Calculated properties

Compound  Space group  System  Functional  Remark  low-frequency dielectric constant
MgCd$_{2}$ZnTe$_{4}$  Pmm2, no. 25  -  PBEsol  doubtful  10.6
La$_{3}$NOS$_{2}$  C2/m, no. 12  +1.5% shear deformation between [100] and [010]  PBEsol  -  18.3
Na$_{2}$ZnSiS$_{2}$Se$_{2}$  Fmm2, no. 42  +2.4% (010) biaxial strain  PBEsol  -  8.2
RaP2O6  P-31m  -  r2SCAN  -  10.0
In$_{2}$Al$_{3}$PAs$_{4}$  I$\bar{4}$m2, no. 119  +3.6% shear deformation between [001] and [100]  PBEsol  doubtful  13.4
K$_{2}$LiYI$_{6}$  R3, no. 146  -  r2SCAN  -  11.1
ZnTiF$_{6}$ (zinc fluorotitanate)  Fm$\bar{3}$m, no. 225  +3% (001) biaxial strain, out-of-plane dimension fixed  r2SCAN  -  11.0
FrLaO$_{2}$  P6$_{3}$/mmc, no. 194  cell parameters taken from FrYO$_{2}$  r2SCAN  -  15.6
BaTaNbO$_{6}$  Cm, no. 8  -  PBEsol  -  15.7
Cd$_{5}$S$_{4}$Te  I$\bar{4}$, no. 82  -  PBEsol  doubtful  10.6
SrScAgSe$_{3}$  Cmcm, no. 63  -  r2SCAN  -  27.2
In2AlGaS4  C2  -  PBEsol  -  22.4
Cs$_{2}$SrZn$_{2}$S$_{4}$  C2/m, no. 12  -  r2SCAN  -  9.4
RbCsAu4P2  I-4m2  -  PBEsol  doubtful  16.5
Ba$_{4}$CaSe$_{5}$  R$\bar{3}$m, no. 166  +2.25% shear deformation between [0001] and [1$\bar{1}$00]  PBEsol  -  13.8
NaLiCdO$_{2}$  P3m1, no. 156  -1.5% (11$\bar{2}$0) biaxial strain  PBEsol  doubtful  10.7